First-principles data

According to BLYP, YTlSnI₆ [P312, no. 149] has a shear modulus (Hill average) of 3.84 GPa, a Young's modulus (Hill average) of 10.26 GPa, an elastic constant C11 of 19.59 GPa, an elastic constant C12 of 11.20 GPa and an elastic constant C13 of 6.79 GPa.
At the SevenNet-0 (machine-learned potential) level, MgSc₂HfO₆ [R3, no. 146] shows a shear modulus (Hill average) of 72.16 GPa, a Young's modulus (Hill average) of 187.7 GPa, an elastic constant C11 of 269.6 GPa, an elastic constant C12 of 126.1 GPa, an elastic constant C13 of 100.5 GPa and an elastic constant C33 of 228.0 GPa.
At the PET-OMAD-S (machine-learned potential) level, PtAlSn [F4̄3m, no. 216] shows a shear modulus (Hill average) of 29.79 GPa, a Young's modulus (Hill average) of 82.44 GPa, a highest zone-centre vibration of the computed cell of 264.1 cm⁻¹, an energy of mixing from PtSn2 and PtAl2 in the Fm-3m structure of -1.236 meV/atom, a Poisson's ratio (Hill average) of 0.384 and a longitudinal speed of sound in a polycrystal of 4.032 km/s.
At the PET-OMat-S (machine-learned potential) level, In₆P₃NSb₂ [P3m1, no. 156] shows a shear modulus (Hill average) of 20.10 GPa, a Young's modulus (Hill average) of 53.02 GPa, an elastic constant C11 of 71.31 GPa, an elastic constant C12 of 35.67 GPa, an elastic constant C13 of 32.00 GPa and an elastic constant C33 of 100.1 GPa.
According to PET-MAD-S 1.6 (machine-learned potential), Zr2MoAu [P4/mmm] has a shear modulus (Hill average) of 46.09 GPa, a Young's modulus (Hill average) of 122.5 GPa, an elastic constant C11 of 186.4 GPa, an elastic constant C12 of 105.5 GPa, an elastic constant C13 of 80.51 GPa and an elastic constant C33 of 174.8 GPa.
At the PET-MAD-S 1.6 (machine-learned potential) level, BaMgTe₂ [R3̄m, no. 166] shows a shear modulus (Hill average) of 19.89 GPa, a Young's modulus (Hill average) of 51.36 GPa, an elastic constant C11 of 63.08 GPa, an elastic constant C12 of 30.97 GPa, an elastic constant C13 of 27.67 GPa and an elastic constant C33 of 70.48 GPa.
According to SevenNet-0+D3(BJ) (machine-learned potential), ordered Sb₂Se₀.₅Te₂.₅ [C2/m, no. 12] has a shear modulus (Hill average) of 11.49 GPa, a Young's modulus (Hill average) of 31.63 GPa and a Poisson's ratio (Hill average) of 0.376.
According to PET-MAD-S 1.6 (machine-learned potential), Cu₂GaBSe₄ [I4̄, no. 82] has a shear modulus (Hill average) of 36.63 GPa, a Young's modulus (Hill average) of 94.20 GPa, an elastic constant C11 of 105.6 GPa, an elastic constant C12 of 57.10 GPa, an elastic constant C13 of 57.86 GPa and an elastic constant C33 of 103.2 GPa.
According to DFT (PBEsol), Ag2In2SeTe3 [C2] has a shear modulus (Hill average) of 14.30 GPa, a Young's modulus (Hill average) of 38.91 GPa, a Poisson's ratio (Hill average) of 0.360, a longitudinal speed of sound in a polycrystal of 3.310 km/s, a transverse speed of sound in a polycrystal of 1.547 km/s and an elastic Debye temperature of 164.2 K.
According to SevenNet-0 (machine-learned potential), Ta4WC2N3 [P3m1] has a shear modulus (Hill average) of 111.3 GPa, a Young's modulus (Hill average) of 294.0 GPa, an elastic constant C11 of 414.1 GPa, an elastic constant C12 of 166.8 GPa, an elastic constant C13 of 181.3 GPa and an elastic constant C33 of 622.4 GPa.
At the GFN1-xTB (tight binding) level, Ga₆NP₄As [P3m1, no. 156] shows a shear modulus (Hill average) of 35.44 GPa, a Young's modulus (Hill average) of 90.64 GPa, an elastic constant C11 of 122.3 GPa, an elastic constant C12 of 47.76 GPa, an elastic constant C13 of 35.69 GPa and an elastic constant C33 of 132.0 GPa.
According to rVV10, ZrMoSe₄ [P6̄m2, no. 187] has a shear modulus (Hill average) of 18.25 GPa, a Young's modulus (Hill average) of 47.89 GPa, an elastic constant C11 of 120.2 GPa, an elastic constant C12 of 48.42 GPa, an elastic constant C13 of 12.46 GPa and an elastic constant C33 of 48.45 GPa.
At the SevenNet-0 (machine-learned potential) level, Bi6O8S [R-3] shows a shear modulus (Hill average) of 16.23 GPa, a Young's modulus (Hill average) of 37.90 GPa, an elastic constant C11 of 45.68 GPa, an elastic constant C12 of 0.81 GPa, an elastic constant C13 of 9.52 GPa and an elastic constant C33 of 40.09 GPa.
According to MACE-MPA-0 (machine-learned potential), Ge₄MgSSe₄ [R3m, no. 160] has a shear modulus (Hill average) of 14.14 GPa, a Young's modulus (Hill average) of 36.55 GPa, an elastic constant C11 of 76.71 GPa, an elastic constant C12 of 31.94 GPa, an elastic constant C13 of 16.81 GPa and an elastic constant C33 of 26.01 GPa.
At the PET-MAD-S 1.6 (machine-learned potential) level, In4Al2N5Sb [P3m1] shows a shear modulus (Hill average) of 37.11 GPa, a Young's modulus (Hill average) of 100.7 GPa, an elastic constant C11 of 168.0 GPa, an elastic constant C12 of 93.35 GPa, an elastic constant C13 of 80.75 GPa and an elastic constant C33 of 209.7 GPa.
According to PET-OMAD-S (machine-learned potential), ScTiN [P3m1, no. 156] has a shear modulus (Hill average) of 77.45 GPa, a Young's modulus (Hill average) of 193.3 GPa, an elastic constant C11 of 261.8 GPa, an elastic constant C12 of 62.97 GPa, an elastic constant C13 of 52.04 GPa and an elastic constant C33 of 292.3 GPa.
According to DFT (PBEsol), Ba₂AuAs [R3̄m, no. 166] has a shear modulus (Hill average) of 13.65 GPa, a Young's modulus (Hill average) of 35.23 GPa, an energy relative to the Fm-3m structure of 91.27 meV/atom, a Poisson's ratio (Hill average) of 0.291 and a longitudinal speed of sound in a polycrystal of 2.709 km/s.
At the MACE-MPA-0 (machine-learned potential) level, Ca₃ZnO [Pm3̄m, no. 221] shows a shear modulus (Hill average) of 26.88 GPa, a Young's modulus (Hill average) of 67.14 GPa, an elastic constant C11 of 66.05 GPa, an elastic constant C12 of 33.84 GPa, an elastic constant C44 of 37.89 GPa and a Poisson's ratio (Hill average) of 0.249.
According to PET-MAD-S 1.6 (machine-learned potential), Ti₂PdN [P6₃/mmc, no. 194] has a shear modulus (Hill average) of 73.19 GPa, a Young's modulus (Hill average) of 194.4 GPa, an elastic constant C11 of 306.6 GPa, an elastic constant C12 of 112.3 GPa, an elastic constant C13 of 131.6 GPa and an elastic constant C33 of 332.9 GPa.
According to DFT (PBEsol), Al₄GeAs₂Se [I4̄2m, no. 121] has a shear modulus (Hill average) of 35.07 GPa, a Young's modulus (Hill average) of 89.36 GPa, an elastic constant C11 of 96.51 GPa, an elastic constant C12 of 51.42 GPa, an elastic constant C13 of 49.48 GPa and an elastic constant C33 of 99.15 GPa.
At the DFT (PBEsol) level, MgHgS2 [Pmn21] shows a shear modulus (Hill average) of 16.81 GPa, a Young's modulus (Hill average) of 45.99 GPa, a highest zone-centre vibration of the computed cell of 347.5 cm⁻¹, a Poisson's ratio (Hill average) of 0.368, a longitudinal speed of sound in a polycrystal of 4.005 km/s and a transverse speed of sound in a polycrystal of 1.830 km/s.
At the DFT (PBEsol) level, MgAl₂B₂O₇ [R32, no. 155] shows a shear modulus (Hill average) of 41.04 GPa, a Young's modulus (Hill average) of 109.9 GPa, an elastic constant C11 of 226.9 GPa, an elastic constant C12 of 76.12 GPa and an elastic constant C13 of 53.84 GPa.
According to MACE-MPA-0 (machine-learned potential), Cu₂MnSnSSe₃ [Cm, no. 8] has a shear modulus (Hill average) of 17.19 GPa, a Young's modulus (Hill average) of 46.54 GPa, a Poisson's ratio (Hill average) of 0.354, a longitudinal speed of sound in a polycrystal of 3.868 km/s, a transverse speed of sound in a polycrystal of 1.839 km/s and an elastic Debye temperature of 215.7 K.
According to PET-OMat-S (machine-learned potential), NaAgYInI₆ [R3, no. 146] has a shear modulus (Hill average) of 3.94 GPa, a Young's modulus (Hill average) of 10.84 GPa, an elastic constant C11 of 20.70 GPa, an elastic constant C12 of 12.17 GPa, an elastic constant C13 of 11.16 GPa and an elastic constant C33 of 20.01 GPa.